DFT results

DFT-PBEsol run on ordered Sr₀.₈Ca₀.₂S in No. 139 finished: bulk modulus = 54 GPa
LDA+SOC run on α-SnO in No. 129, +2.4% strain along [110], no Poisson relaxation finished: calculated smallest valence-to-conduction band gap at the same k-point = 1.856 eV [observed: unstrained SnO (P4/nmm): smallest direct gap 2.27 eV]
DFT-PBEsol run on Lu₃AlO₆ in No. 36, (100)-plane biaxial strain: +3.6% (remark: doubtful) finished: harmonic mean of the directional hole effective masses = 1.435 m0
rVV10 run on C₇H₅NO₅ in No. 2, (100)-plane biaxial strain: -0.8% (remark: doubtful) finished: electron band mass = 3.32 m0
SevenNet-0 (machine-learned potential) run on Rb2TlAs in Amm2, on the lattice of Cs2TlAs (remark: doubtful: it relaxed to a cell whose proportions differ from the given one's by over 8%) finished: bulk modulus = 4 GPa
Stillinger-Weber (force field) run on Hg2Cd2S3Te in Cm finished: bulk modulus = 59 GPa
DFT (LDA) run on WFe2Ni in P4/mmm, -1.6% biaxial strain in the (001) plane (remark: doubtful) finished: strain energy = 7.703 meV/atom, mean in-plane stress σ∥ (positive = tensile) = -7.079 GPa
DFT (r2SCAN) run on Na₂VS₂F in No. 12 (remark: doubtful: so small a gap may close between the k-points) finished: calculated bandgap energy = 0.1 eV
vdW-DF2 run on MgY₃Sn₂ in No. 123 finished: density of states within about 0.2 eV of the Fermi energy = 0.735 states/eV per atom
DFT (r2SCAN) run on CdPb₄SSe₄ in No. 87 finished: cell volume per atom = 28 A^3/atom
DFT-PBEsol run on Al₃NbW₂Ag₂ in No. 25, at 3 GPa finished: density of states within about 0.2 eV of the Fermi energy = 0.455 states/eV per atom
MACE-MPA-0 (machine-learned potential) run on CsCl-type NiMn, +1% biaxial strain in (001), no Poisson relaxation finished: strain energy = 2.599 meV/atom, mean in-plane stress σ∥ (positive = tensile) = 3.234 GPa